Crystal  Symmetry  Functional  Result
Lu10CuAu  I4/mmm  r²SCAN  volume 27 Å3/atom
PbGe4SSe4  R3m  HSE  calculated direct band gap 0.791 eV; directional harmonic mean hole mass ⟨1/mh*⟩⁻¹ 0.183 m_e